{"compound": "non-crystalline InGaZnO₄ formed by cooling at 270 kelvin per picosecond", "system": "H atom (neighbours Ga at 1.72 Å (which has 4 O), In at 1.93 Å (5 O); nearest O at 2.41 and 2.50 Å) at an O vacancy holding two H (charge +2; as one H on metal and a hydroxyl; the missing O was bonded to 2 In and 2 Ga; nearest metals Ga at 1.8 Å, In at 2.0 Å, Ga at 2.4 Å, In at 2.6 Å and In at 3.7 Å)", "method": "r2SCAN", "remark": "such values missed their lab check, which had only other elements; a learned potential made the glass", "²H quadrupole coupling constant C_Q [MHz]": 0.076, "η_Q": 0.05}